Simulation summary

HISS gives interstitial O₂ in an amorphous In–Ga–Zn oxide with atomic ratio In:Ga:Zn = 1:3:6 (site next to a void, relaxing at q = 0 to triplet O₂ with no O–metal bonds) (remark: a learned potential made the glass; not checked against measurements, and a related check on crystals missed; one site in one model) a transition level (0/2−) below Ec of 1.04 eV, an acceptor level (0/1−) below Ec of 1.11 eV and a double acceptor level (1−/2−) below Ec of 0.97 eV.
DFT-HSE06 predicts that self-trapped holes (a peroxide at charge +2) in amorphous InGaZnO4 of low density (5.53 g/cm³) (on atoms within a few Å of an O site at the top of the valence band, originally bonded to Zn at 1.92 Å, Zn at 1.93 Å, Zn at 2.03 Å, In at 2.13 Å) (remark: a learned potential made the glass; not checked against measurements, and a related check on crystals missed; one site in one model) has a transition level (2+/0) below Ec of 1.90 eV and a transition level (2+/0) above Ev of 0.64 eV.
DFT-HSE06 predicts that interstitial O in non-crystalline In-Zn oxide of metal ratio In:Zn = 1:2 (at a site where it rests at charge 0 as a peroxide ion, with O bonded to Zn at 2.00 Å, Zn at 2.07 Å, In at 2.24 Å, and O bonded to In at 2.19 Å, In at 2.51 Å) (remark: a learned potential made the glass; not checked against measurements, and a related check on crystals missed; a single hole may be bound too weakly; one site in one model; a lower form of another sort isn't counted) has an acceptor level (0/1−) below Ec of 0.01 eV, a double acceptor level (1−/2−) below Ec of 1.48 eV, an acceptor level (0/1−) above Ev of 2.13 eV and a double acceptor level (1−/2−) above Ev of 0.66 eV.
HISS gives interstitial O₂ in an amorphous In–Ga–Zn oxide with atomic ratio In:Ga:Zn = 4:2:3 (at a site beside a void where it rests at charge 0 as a triplet O2 molecule, with O bonded to In at 2.51 Å, In at 2.64 Å, and O bonded to no metal) (remark: a learned potential made the glass; not checked against measurements, and a related check on crystals missed; one site in one model) a transition level (0/2−) below Ec of 0.91 eV, an acceptor level (0/1−) below Ec of 1.26 eV and a double acceptor level (1−/2−) below Ec of 0.56 eV.
DFT-HSE06 predicts that H_O (one H on an O site) in amorphous In-Ga-Zn oxide with In:Ga:Zn = 1:1:2 (4-site average, local environment 2 Ga + 1 Zn) (remark: a learned potential made the glass; not checked against measurements; the RPA puts such levels lower in energy; some of its traps are shallow in r2SCAN, and may ionise in a larger cell) has a transition level (1+/1−) below Ec of -0.54 eV.
HISS gives the chlorine-on-oxygen substitutional defect in Ga₂O₃ (amorphous) (O site, d(O–Ga) = 1.86, 1.94, 2.05, 2.08 Å in the pristine structure) (remark: a learned potential made the glass; not checked against measurements; one site in one model; the ion has left its site, so it's more like an interstitial near a neutral vacancy; includes a lasting rearrangement of the glass; a lower form of another sort isn't counted) a transition level (1+/1−) below Ec of 0.39 eV.
DFT-HSE06 predicts that interstitial H in amorphous In-Ga oxide (In:Ga = 2:1) (180-atom sample no. 3) (remark: a learned potential made the glass; not checked against measurements; the RPA puts such levels lower in energy) has a (+1/-1) CTL below the CBM (minimum-energy site for each charge, hydridic H only at -1) of -1.23 eV and an energy separation EC − ET for the +1/-1 transition between the lowest-energy sites of the two charge states of -0.84 eV.
HISS predicts that substitutional N on the O site in amorphous In-Zn-O (In:Zn = 2:1) (O site, d(O–In) = 2.10, 2.18, 2.26, 2.26 Å in the pristine structure) (remark: a learned potential made the glass; not checked against measurements, and a related check on crystals missed; one site in one model) has a transition level (1+/1−) below Ec of 0.51 eV and a transition level (1+/1−) above Ev of 2.24 eV.
DD-PBE0 predicts that F on O's site in amorphous In-Ga oxide (In:Ga = 1:1) (at an O site originally bonded to Ga at 1.84 Å, In at 2.02 Å, In at 2.21 Å) (remark: a learned potential made the glass; not checked against measurements; one site in one model) has a transition level (1+/1−) below Ec of -0.24 eV.
HSE06 (relaxed in HSE06) predicts that interstitial O in amorphous In-Ga-Zn oxide (In:Ga:Zn = 2:1:3) (at a site where it rests at charge 0 as a peroxide ion, with O bonded to Zn at 2.01 Å, Zn at 2.01 Å, Zn at 2.05 Å, and O bonded to Zn at 1.92 Å, In at 2.20 Å) (remark: a learned potential made the glass; not checked against measurements, and a related check on crystals missed; one site in one model) has an acceptor level (0/1−) below Ec of 0.53 eV, a double acceptor level (1−/2−) below Ec of 1.26 eV, a transition level (0/2−) above Ev of 1.40 eV, an acceptor level (0/1−) above Ev of 1.76 eV and a double acceptor level (1−/2−) above Ev of 1.03 eV.
HISS gives chlorine substituting for oxygen in amorphous indium gallium zinc oxide (In:Ga:Zn = 2:1:1) (at an O site with original In–O bond lengths of 2.02, 2.06 and 2.12 Å) (remark: a learned potential made the glass; not checked against measurements; one site in one model; the ion has left its site, so it's more like an interstitial near a neutral vacancy) a transition level (1+/1−) below Ec of -0.18 eV.
DFT-r2SCAN predicts that interstitial O in amorphous Ga-Zn oxide (Ga:Zn = 5:1) (at a site where it rests at charge 0 as a peroxide ion, with O bonded to Ga at 1.87 Å, and O bonded to Ga at 1.87 Å, Ga at 2.11 Å) (remark: a learned potential made the glass; not checked against measurements, and a related check on crystals missed; the RPA puts such levels lower in energy; one site in one model; includes a lasting rearrangement of the glass) has a transition level (0/2−) below Ec of 1.74 eV.